Calculated properties

[PET-OMat-S (machine-learned potential)] Mg3ZnO4 in Pmm2: average lattice thermal conductivity at room temperature = 21.70 W/(m K), mean κ_lat of the monoisotopic crystal at room temperature = 22.35 W/(m K)
[r²SCAN] MgZn2O3 in I4/mmm, no. 139, -0.8% biaxial strain in the (001) plane: average lattice thermal conductivity at room temperature = 15.05 W/(m K), κ_lat ⊥ c at room temperature = 17.05 W/(m K), mean κ_lat of the monoisotopic crystal at room temperature = 15.31 W/(m K)
[rev-vdW-DF2] r-BN (remark: doubtful: two programs disagree under rev-vdW-DF2): average lattice thermal conductivity at room temperature = 246.4 W/(m K), κ_lat ⊥ c at room temperature = 365.4 W/(m K), c-axis lattice thermal conductivity at room temperature = 8.390 W/(m K); vs experiment: BN (cubic, F-43m): thermal conductivity 6 W/(cm K) (polycrystal); BN (h-BN, P63/mmc): thermal conductivity 602 W/(m K) (in the basal plane, 298 K, trilayer, uncertainty 247); BN (hexagonal (α-BN), P63/mmc): thermal conductivity 2.9 W/(m K) (along c)
[PET-OMAD-S (machine-learned potential)] BaZnO2 in R-3m, no. 166, at 1 GPa: average lattice thermal conductivity at room temperature = 7.148 W/(m K), κ_lat ⊥ c at room temperature = 6.517 W/(m K), c-axis lattice thermal conductivity at room temperature = 8.409 W/(m K), mean κ_lat of the monoisotopic crystal at room temperature = 7.198 W/(m K)
[PET-OMat-S (machine-learned potential)] YZnPO in R-3m, no. 166: average lattice thermal conductivity at room temperature = 6.249 W/(m K), κ_lat ⊥ c at room temperature = 7.476 W/(m K), c-axis lattice thermal conductivity at room temperature = 3.794 W/(m K), mean κ_lat of the monoisotopic crystal at room temperature = 6.348 W/(m K)
[r²SCAN] PbGeSi3 in R3m (remark: doubtful; metallic, and in good metals electrons carry most of the heat; the lattice part leaves out scattering by electrons, so may be too high): average lattice thermal conductivity at room temperature = 17.13 W/(m K), κ_lat ⊥ c at room temperature = 23.17 W/(m K), c-axis lattice thermal conductivity at room temperature = 5.049 W/(m K), mean κ_lat of the monoisotopic crystal at room temperature = 18.30 W/(m K)
[PET-OMAD-S (machine-learned potential)] BaFCl in P-6m2, no. 187: average lattice thermal conductivity at room temperature = 1.958 W/(m K), κ_lat ⊥ c at room temperature = 2.253 W/(m K), c-axis lattice thermal conductivity at room temperature = 1.366 W/(m K), mean κ_lat of the monoisotopic crystal at room temperature = 1.964 W/(m K)
[PET-OMat-S+D3(BJ) (machine-learned potential)] wurtzite BeO in P63mc, no. 186, at 2 GPa: average lattice thermal conductivity at room temperature = 372.8 W/(m K), κ_lat ⊥ c at room temperature = 374.7 W/(m K), c-axis lattice thermal conductivity at room temperature = 369.0 W/(m K), mean κ_lat of the monoisotopic crystal at room temperature = 380.0 W/(m K); vs experiment: BeO (P63mc) at ambient pressure: thermal conductivity 270 W/(m K) (ceramic, 323 K, 99.5% BeO), thermal conductivity 2.1 W/(cm K) (density 2.8 g/cm3); BeO (bromellite, P63mc) at ambient pressure: thermal conductivity 370 W/(m K) (in the basal plane)
[PET-OMAD-S (machine-learned potential)] InGaB2N4 in I-42m, no. 121, at 1.5 GPa: average lattice thermal conductivity at room temperature = 36.28 W/(m K), κ_lat ⊥ c at room temperature = 37.10 W/(m K), c-axis lattice thermal conductivity at room temperature = 34.65 W/(m K), mean κ_lat of the monoisotopic crystal at room temperature = 37.01 W/(m K)
[PET-MAD-S 1.6+D3(BJ) (machine-learned potential)] MgInAlO4 in R3m, +1% uniaxial strain along [0001]: average lattice thermal conductivity at room temperature = 24.62 W/(m K), κ_lat ⊥ c at room temperature = 30.45 W/(m K), c-axis lattice thermal conductivity at room temperature = 12.96 W/(m K), mean κ_lat of the monoisotopic crystal at room temperature = 24.82 W/(m K)
[PET-OMAD-S (machine-learned potential)] HfZr2SiC4 in P3m1, no. 156: average lattice thermal conductivity at room temperature = 24.93 W/(m K), κ_lat ⊥ c at room temperature = 31.69 W/(m K), c-axis lattice thermal conductivity at room temperature = 11.42 W/(m K), mean κ_lat of the monoisotopic crystal at room temperature = 26.63 W/(m K)
[PET-OMat-S+D3(BJ) (machine-learned potential)] wurtzite GaN in P63mc: average lattice thermal conductivity at room temperature = 221.8 W/(m K), κ_lat ⊥ c at room temperature = 222.9 W/(m K), c-axis lattice thermal conductivity at room temperature = 219.5 W/(m K), mean κ_lat of the monoisotopic crystal at room temperature = 294.2 W/(m K); vs experiment: thermal conductivity 210 W/(m K) (hexagonal), thermal conductivity 2 W/(cm K) (single crystal, 1e+18 carriers per cm³, in the basal plane, 298 K, n-type, laser flash), thermal conductivity 200 W/(m K) (along c)
[PBEsol] RbCdP in P-6m2, no. 187 (remark: doubtful: two programs disagree under PBEsol): average lattice thermal conductivity at room temperature = 1.969 W/(m K), κ_lat ⊥ c at room temperature = 2.368 W/(m K), c-axis lattice thermal conductivity at room temperature = 1.172 W/(m K), mean κ_lat of the monoisotopic crystal at room temperature = 1.989 W/(m K)
[PET-OMAD-S (machine-learned potential)] ordered Cd0.5Zn0.5Se in P3m1, no. 156: average lattice thermal conductivity at room temperature = 4.159 W/(m K), κ_lat ⊥ c at room temperature = 4.316 W/(m K), c-axis lattice thermal conductivity at room temperature = 3.846 W/(m K), mean κ_lat of the monoisotopic crystal at room temperature = 4.255 W/(m K)
[r²SCAN] ordered Ba0.25Sr0.75O in Pm-3m, no. 221, at 8 GPa (remark: doubtful: two programs disagree under PBEsol): average lattice thermal conductivity at room temperature = 8.560 W/(m K), mean κ_lat of the monoisotopic crystal at room temperature = 8.587 W/(m K)
[PET-OMAD-S (machine-learned potential)] Ga2O3 in P63/mmc, no. 194: average lattice thermal conductivity at room temperature = 6.126 W/(m K), κ_lat ⊥ c at room temperature = 6.004 W/(m K), c-axis lattice thermal conductivity at room temperature = 6.371 W/(m K), mean κ_lat of the monoisotopic crystal at room temperature = 6.156 W/(m K); vs experiment: Ga2O3 (β, C2/m): thermal conductivity 21 W/(m K), thermal conductivity 0.2 W/(cm K)
[PET-OMAD-S (machine-learned potential)] ordered CaS0.5Se0.5 in R-3m, no. 166, +1.5% biaxial strain in the (0001) plane: average lattice thermal conductivity at room temperature = 7.696 W/(m K), κ_lat ⊥ c at room temperature = 7.529 W/(m K), c-axis lattice thermal conductivity at room temperature = 8.029 W/(m K), mean κ_lat of the monoisotopic crystal at room temperature = 8.028 W/(m K)
[PET-OMat-S+D3(BJ) (machine-learned potential)] ferroelectric LiNbO3: average lattice thermal conductivity at room temperature = 4.683 W/(m K), κ_lat ⊥ c at room temperature = 4.296 W/(m K), c-axis lattice thermal conductivity at room temperature = 5.458 W/(m K), mean κ_lat of the monoisotopic crystal at room temperature = 4.694 W/(m K); vs experiment: thermal conductivity 4.2 W/(m K) (trigonal, 298 K), thermal conductivity 4.5 W/(m K) (single crystal, in the basal plane, 300 K), thermal conductivity 4.4 W/(m K) (single crystal, along c, 300 K)
[PET-MAD-S 1.6 (machine-learned potential)] RbNaS in P4/nmm, no. 129, -1% uniaxial strain along [001]: average lattice thermal conductivity at room temperature = 1.885 W/(m K), κ_lat ⊥ c at room temperature = 2.088 W/(m K), c-axis lattice thermal conductivity at room temperature = 1.476 W/(m K), mean κ_lat of the monoisotopic crystal at room temperature = 1.890 W/(m K)
[PET-OMAD-S+D3(BJ) (machine-learned potential)] Ga3NP2 in C222, no. 21: average lattice thermal conductivity at room temperature = 48.06 W/(m K), mean κ_lat of the monoisotopic crystal at room temperature = 50.00 W/(m K)
[r2SCAN+D3(BJ)] zinc-blende BeSe: average lattice thermal conductivity at room temperature = 111.6 W/(m K), mean κ_lat of the monoisotopic crystal at room temperature = 280.9 W/(m K)
[PET-OMat-S (machine-learned potential)] GaAl7N8 in Cmmm, -1% biaxial strain in the (001) plane: average lattice thermal conductivity at room temperature = 29.37 W/(m K), mean κ_lat of the monoisotopic crystal at room temperature = 29.50 W/(m K)
[PET-MAD-S 1.6 (machine-learned potential)] zinc-blende CdS in F-43m, no. 216, +3% biaxial strain in the (111) plane: average lattice thermal conductivity at room temperature = 15.69 W/(m K), κ_lat ⊥ c at room temperature = 15.90 W/(m K), c-axis lattice thermal conductivity at room temperature = 15.27 W/(m K), mean κ_lat of the monoisotopic crystal at room temperature = 16.35 W/(m K); vs experiment: CdS (phase not stated): thermal conductivity 20 W/(m K) (along c, 300 K, impurities at least 1e16 cm-3); unstrained CdS (P63mc): thermal conductivity 0.2 W/(cm K), or 20 W/(m K) (300 K); unstrained CdS (greenockite, P63mc): thermal conductivity 14 W/(m K) (in the basal plane)
[PET-MAD-S 1.6 (machine-learned potential)] In2Ga3AlAs6 in P-4m2, no. 115: average lattice thermal conductivity at room temperature = 17.13 W/(m K), κ_lat ⊥ c at room temperature = 20.02 W/(m K), c-axis lattice thermal conductivity at room temperature = 11.33 W/(m K), mean κ_lat of the monoisotopic crystal at room temperature = 17.26 W/(m K)
[PET-OMat-S (machine-learned potential)] BaAgP in I41md, no. 109: average lattice thermal conductivity at room temperature = 1.841 W/(m K), κ_lat ⊥ c at room temperature = 1.997 W/(m K), c-axis lattice thermal conductivity at room temperature = 1.530 W/(m K), mean κ_lat of the monoisotopic crystal at room temperature = 1.847 W/(m K)
[PET-MAD-S 1.6 (machine-learned potential)] Lu2SiO5 in I41/amd, no. 141: average lattice thermal conductivity at room temperature = 4.392 W/(m K), κ_lat ⊥ c at room temperature = 5.132 W/(m K), c-axis lattice thermal conductivity at room temperature = 2.913 W/(m K), mean κ_lat of the monoisotopic crystal at room temperature = 4.398 W/(m K); vs experiment: Lu2SiO5 (monoclinic C, C2/c): thermal conductivity 5.3 W/(m K) (single crystal); Lu2SiO5 (monoclinic, C2/c): thermal conductivity 4.9 W/(m K) (single crystal, 303 K, undoped)
[PET-OMat-S (machine-learned potential)] GeSi2 in P-3m1, at 1 GPa: average lattice thermal conductivity at room temperature = 65.44 W/(m K), κ_lat ⊥ c at room temperature = 71.94 W/(m K), c-axis lattice thermal conductivity at room temperature = 52.42 W/(m K), mean κ_lat of the monoisotopic crystal at room temperature = 75.37 W/(m K)
[PET-MAD-S 1.6 (machine-learned potential)] Ga2SeTe2 in Imm2, no. 44, at 2 GPa: average lattice thermal conductivity at room temperature = 6.003 W/(m K), mean κ_lat of the monoisotopic crystal at room temperature = 6.168 W/(m K)
[r²SCAN] Cu2SnO2 in C2/c, no. 15 (remark: doubtful): average lattice thermal conductivity at room temperature = 2.581 W/(m K), mean κ_lat of the monoisotopic crystal at room temperature = 2.600 W/(m K)
[PBEsol] MgCN2 in R-3m, no. 166: average lattice thermal conductivity at room temperature = 23.99 W/(m K), κ_lat ⊥ c at room temperature = 22.65 W/(m K), c-axis lattice thermal conductivity at room temperature = 26.66 W/(m K), mean κ_lat of the monoisotopic crystal at room temperature = 24.73 W/(m K)
[PBEsol] ordered Mg0.5Hg0.5Se in R3m, no. 160 (remark: doubtful): average lattice thermal conductivity at room temperature = 2.305 W/(m K), c-axis lattice thermal conductivity at room temperature = 1.541 W/(m K), mean κ_lat of the monoisotopic crystal at room temperature = 2.334 W/(m K)
[PET-MAD-S 1.6 (machine-learned potential)] ordered Ba0.5Sr0.5F2 in P4/mmm, no. 123, 1 + 1 superlattice: average lattice thermal conductivity at room temperature = 5.257 W/(m K), κ_lat ⊥ c at room temperature = 5.648 W/(m K), c-axis lattice thermal conductivity at room temperature = 4.473 W/(m K), mean κ_lat of the monoisotopic crystal at room temperature = 5.265 W/(m K)